diamond-cubic Ge, substitutional Ga complexed with the O interstitial, at the measured lattice, charge -1, atom: Ge with 1 O at 1.81 Å, 1 Ga at 2.41 Å and 2 Ge at 2.42 Å, 1.8 Å from the defect by r²SCAN ΔSCF (remark: such values missed their lab check; one k-point can split like atoms by about 0.3 eV) -> initial-state term of ΔE_B(Ge 2p) (defective minus perfect crystal) -0.57 eV, final-state contribution to the Ge 2p core-level shift relative to the perfect crystal 0.23 eV